First-principles data

DFT-LDA predicts that a (010)-oriented MgSiPAs surface (space group Cc) (8.3 Å film) (remark: doubtful: it includes the strain energy of another functional's geometry) has a surface energy per unit area of 0.88 J/m².
MACE-MPA-0 (machine-learned potential) gives a (100)-oriented Nb2Pd surface (space group I4/mcm) (9.5 Å film) a surface energy per unit area of 1.96 J/m².
r²SCAN predicts that the (010) surface plane of manganese(II) carbonate (MnCO3) (space group P2/c) (14.3 Å film) (remark: not the ground state) has a surface energy per unit area of 0.85 J/m².
PET-OMat-S (machine-learned potential) predicts that a (10-10)-oriented Y3Rh2NiIn3 surface (space group P-62m) (19.3 Å film) has a surface energy per unit area of 1.16 J/m².
MACE-MPA-0 (machine-learned potential) predicts that a (010)-oriented HgZn3Te4 surface (space group Cm) (10.9 Å film) has a surface energy per unit area of 0.15 J/m².
MACE-MPA-0 (machine-learned potential) predicts that a (010)-oriented ZrTi3N2 surface (space group Amm2) (3.5 Å film) has a surface energy per unit area of 1.99 J/m².
MACE-MPA-0 (machine-learned potential) gives a (10-11)-oriented Mg2Hf2Pt3 surface (space group R-3m) (3.9 Å film) a surface energy per unit area of 1.54 J/m².
r2SCAN+rVV10 predicts that a (110)-oriented RuIr4Co3 surface (space group P4/mmm) (5.6 Å film) (remark: doubtful: it includes the strain energy of another functional's geometry) has a surface energy per unit area of 3.20 J/m².